Simulation summary

orthorhombic BaSrAu3 [Cmcm] | DFT (r2SCAN) | Au–Au nearest-neighbor distance 2.79 Å | dNN(Sr–Au) 3.19 Å | dNN(Ba–Au) 3.45 Å
orthorhombic LaIrAl2 [Cmcm] | DFT (r2SCAN) | dNN(Ir–Al) 2.56 Å | dNN(La–Ir) 2.92 Å
cubic CrMnFeGe [F-43m] | DFT (r2SCAN) | dNN(Cr–Ge) 2.54 Å | dNN(Cr–Mn) 2.54 Å | dNN(Mn–Fe) 2.54 Å
SrHgGeS4 [Ama2] | r2SCAN+rVV10 | dNN(Ge–S) 2.19 Å | dNN(Hg–S) 2.43 Å | dNN(Sr–S) 3.03 Å
tetragonal TmCuSb2 [P4/nmm] | DFT (r2SCAN) | dNN(Cu–Sb) 2.65 Å | Sb–Sb nearest-neighbor distance 2.99 Å | dNN(Tm–Sb) 3.12 Å
TbBiI6 [C2] | r2SCAN+rVV10 | dNN(Tb–I) 3.03 Å | dNN(Bi–I) 3.08 Å
trigonal TbErCF2 [P3m1] | DFT (r2SCAN) | dNN(Er–F) 2.35 Å | dNN(Tb–F) 2.39 Å | dNN(Er–C) 2.50 Å
monoclinic C8H8Br2CoN2S2 [C2/c] | r2SCAN+rVV10 | dNN(Co–Br) 2.38 Å
rhombohedral LaNi2Cu [R-3m] | DFT (r2SCAN) | dNN(Ni–Cu) 2.42 Å | dNN(La–Ni) 2.66 Å
ZrTiN2 [I41/amd] | DFT (r2SCAN) | dNN(Ti–N) 2.15 Å | dNN(Zr–N) 2.22 Å
triclinic MnGa2Te3S [P1] | r2SCAN+rVV10 | dNN(Ga–S) 2.32 Å | dNN(Mn–S) 2.41 Å | dNN(Ga–Te) 2.61 Å
BeN6O14 [Fdd2] | r2SCAN+rVV10 | dNN(N–O) 1.08 Å | dNN(Be–O) 1.62 Å
trigonal CaUTaO6 [P-31c] | r2SCAN+U | dNN(Ta–O) 1.99 Å | dNN(U–O) 2.15 Å | dNN(Ca–O) 2.42 Å
orthorhombic LaAc2P3 [Immm] | r2SCAN+rVV10 | dNN(La–P) 3.05 Å | dNN(Ac–P) 3.11 Å
TiV2Ir [P42/mmc] | DFT (r2SCAN) | V–V nearest-neighbor distance 2.38 Å | Ti–Ti nearest-neighbor distance 2.45 Å | dNN(V–Ir) 2.68 Å
Fe6CoPd [R-3m] | DFT (r2SCAN) | dNN(Fe–Co) 2.43 Å | Fe–Fe nearest-neighbor distance 2.43 Å | dNN(Fe–Pd) 2.54 Å